First-principles data

| crystal | space group | case | method | remark | formation energy with Fermi level in mid gap [eV] |
|---|---|---|---|---|---|
| Sr3B2S6 | C2/c | B vacancy, in the growth that favours it most | r2SCAN with HSE06 band edges | further charges may be stable | 1.24 |